orthorhombic OPb (Pnma, No. 62), biaxially strained by -3% in the (100) plane by r2SCAN+rVV10 → out-of-plane strain ε⊥ for the (100) orientation 2.225 %
ε-Bi2O3 (Pccn, No. 56), biaxially strained by -3% in the (100) plane by r²SCAN → out-of-plane strain ε⊥ for the (100) orientation 3.703 %
orthorhombic CaCdCu4O6 (Pmm2, No. 25), biaxially strained by +1.5% in the (100) plane by r²SCAN → out-of-plane strain ε⊥ for the (100) orientation -0.865 %
NaTaOCl4 (C2), -1.6% biaxial strain in the (100) plane by rVV10 → out-of-plane strain ε⊥ for the (100) orientation 0.985 %
monoclinic LaO4Sr (Cm, No. 8), biaxially strained by +0.75% in the (100) plane by r²SCAN → out-of-plane strain ε⊥ for the (100) orientation -0.783 %
orthorhombic HfO4Sn (Cmmm, No. 65), biaxially strained by -1.5% in the (100) plane by r²SCAN → out-of-plane strain ε⊥ for the (100) orientation 0.657 %
monoclinic O2Si (P2_1/c, No. 14), biaxially strained by +1.5% in the (100) plane by r²SCAN → out-of-plane strain ε⊥ for the (100) orientation -0.977 %
Ta9Sn2Pb (C2/m), -2.4% biaxial strain in the (100) plane by GGA-PBEsol (remark: doubtful: the result may have an error that comes from the set-up or the analysis) → out-of-plane strain ε⊥ for the (100) orientation 4.159 %
anticotunnite Li2S, biaxially strained by -1.5% in the (100) plane by r²SCAN → out-of-plane strain ε⊥ for the (100) orientation 0.543 %